Simulation summary

At the GGA-PBEsol level, AuSeO4 (I-4) (remark: doubtful: the average over energy may be far from the value at the Fermi level itself, and can even change the other way) shows a density of states within about 0.4 eV of the Fermi energy of 0.461 states/eV per atom.
At the vdW-DF2 level, a substitutional Hf impurity at the Zr site (Hf_{Zr}) (13-fold site) in Co2Zr3Si4 (C2/m) (site fraction 1/9) shows an energy of substitution of 0.16 eV.
According to MACE-MPA-0 (machine-learned potential), a substitutional Ti impurity at the Nb site (Ti_{Nb}) in NbSn5 (Pmma) (site fraction 1/4) (remark: doubtful: it relaxed to a cell whose proportions differ from the given one's by over 8%) has an energy of substitution of -0.49 eV.
At the r²SCAN+rVV10 level, a neutral Ru-on-Zn antisite in RuPdZnGa (F-43m) (32-atom cell) shows a density of states within about 0.4 eV of the Fermi energy of 0.452 states/eV per atom.
According to DFT-LDA, a freestanding sheet of Sn2PtSe6 (C2/m) (2-layer-thick film) has a computed minimum direct energy gap of 0.907 eV.
At the r²SCAN level, CuAg3Sb4S8 (Pm) shows a conduction-band effective mass of 0.38 m0.
According to HSE, Hg7ZnAsTe7 (P1) (closely spaced impurity pair) (remark: doubtful: it includes the strain energy of another functional's geometry) has a pair binding energy (negative = bound) of -0.016 eV.
According to optB88-vdW, In2HfCl2Br4 (C2/m) (remark: doubtful) has a conduction-band effective mass of 1.55 m0.
According to GGA-PBEsol, ScPtAgZn (F-43m) has an elastic stiffness c44 of 56.66 GPa and a Poisson's ratio from the Hill-averaged bulk and shear moduli of 0.399.
According to GGA-PBEsol, the neutral Na vacancy (V_{Na}) in Na2UF6 (P321) (simulation box of 27 atoms) has an average outward movement of the atoms coordinating the defect site of 0.110 Å and a largest displacement of a host atom of 0.327 Å.
At the r²SCAN level, a neutral Si-on-Ge antisite (Si_{Ge}) (site 1 of 3) in Ge3Si6C (Imm2) (simulation box of 50 atoms) shows a density of states within about 0.4 eV of the Fermi energy of 0.050 states/eV per atom.
At the GGA-PBEsol level, Zr2TaC2N (P3m1) shows a volume per atom of 11.9 Å³ per atom.
According to optPBE-vdW, a (100)-oriented Y2MnAsO8 surface (I-4m2) (t_film = 3.5 Å) has a total magnetic moment per atom of 0.17 μB/atom.
At the MACE-MPA-0 (machine-learned potential) level, SrAs2Se3S (P1) shows a Hill shear modulus of 8.31 GPa, a modulus of elasticity (Hill average) of 21.62 GPa, a Γ-point frequency of the computational cell's topmost phonon branch of 335.0 cm⁻¹, a mixing enthalpy with respect to P1 SrAs2S4 and P1 SrAs2Se4 of -5.805 meV per atom, a Poisson's ratio from the Hill-averaged bulk and shear moduli of 0.300 and a polycrystalline P-wave velocity of 2.687 km s⁻¹.
According to r²SCAN, a (100) film of SrMgPd (about 8 Å thick) has a work function of 3.60 eV.
At the r²SCAN level, Au substituting for Ni (site 4 of 4) in MnFe2Ni3 (P4/mmm) (16.7% Au) shows a density of states within about 0.4 eV of the Fermi energy of 0.578 states/eV per atom, a spin polarisation in the vicinity of the Fermi level of -53.55 %, a net spin magnetization integrated over the cell of 23.19 μ_B and a largest local magnetic moment (spin contribution) of 3.801 μ_B.